Q: What does r2SCAN+rVV10 give for ZnAl2GeAs4 (I-42m)?
A: The formation energy per atom is -0.4 eV per atom.

Q: What does DFT-r2SCAN give for ThZr2O6 (C2/m)?
A: The volume is 15 Å^3/atom.

Task: estimate the r2SCAN+U result for Ba16Cu7ThHfTe7O48 (Amm2).
Answer: theoretical density 6.97 g/cm^3 and energy above the convex hull of competing phases 31 meV atom⁻¹

Q: What does r2SCAN+U give for tetragonal Cu2ZrO4 (I41/a)?
A: The volume is 10 Å^3/atom.

Q: What does DFT-r2SCAN give for Hf5Ti4N10 (P2/m)?
A: The shear elastic modulus is 163 GPa and the elastic modulus (E) is 405 GPa.

Q: What does DFT-r2SCAN give for Cu3Ga (P63/mmc)?
A: The theoretical density is 8.92 g/cm^3, the energy above the convex hull of competing phases is -4 meV atom⁻¹, the cohesive energy is 3.73 eV per atom and the electronic density of states at the Fermi level N(EF) is 0.30 per eV per atom.

Q: What does RPBE give for the (010) surface plane of triclinic Mo4O7 (P-1)?
A: The RPBE adsorption energy of H is -0.50 eV.

Q: What does DFT-r2SCAN give for cubic LaCu3V4O12 (Im-3)?
A: The volume is 10 Å^3/atom.